Simulation summary

Zn2VO4 (No. 74) by r²SCAN+U -> shear modulus G 63 GPa, E 168 GPa
SrSc7As4S4 (Cmmm) by r2SCAN meta-GGA -> shear modulus G 59 GPa, E 144 GPa
ZrZnAs2 (No. 59) by r2SCAN meta-GGA -> shear modulus G 53 GPa, E 137 GPa
RaAgBiTe3 (No. 63) by r²SCAN+rVV10 -> shear modulus G 20 GPa, E 51 GPa
Li3NbO4 (No. 62) by r2SCAN meta-GGA -> shear modulus G 30 GPa, E 77 GPa
ordered InTe0.5Se0.5 (No. 187) by r²SCAN+rVV10 -> shear modulus G 14 GPa, E 36 GPa
Hf3TiPoTe (No. 99) by r²SCAN+D4 -> shear modulus G 32 GPa, E 79 GPa
orthorhombic SiP2 (No. 62) by r2SCAN meta-GGA -> shear modulus G 19 GPa, E 45 GPa
TaWCN (No. 25) by DFT (PBEsol) -> shear modulus G 272 GPa, E 660 GPa
CuTe (P3m1) by r²SCAN+rVV10 -> shear modulus G 11 GPa, E 30 GPa
CsTlLa2Th2Ti2O12 (P4mm) by r2SCAN meta-GGA -> shear modulus G 38 GPa, E 97 GPa
Sr2La2As3 (R-3m) by r²SCAN+rVV10 -> shear modulus G 14.7 GPa, E 37.9 GPa
Cu3Hf2Ta2O12 (No. 201) by r²SCAN+U -> shear modulus G 107 GPa, E 278 GPa
Sr3GeN3 (No. 148) by r2SCAN meta-GGA -> shear modulus G 42 GPa, E 106 GPa
ordered Sr0.5Ca0.5O (No. 166) by r²SCAN+rVV10 -> shear modulus G 70 GPa, E 171 GPa
kieserite-type MgSeO4·H2O by DFT (PBEsol) -> shear modulus G 29 GPa, E 73 GPa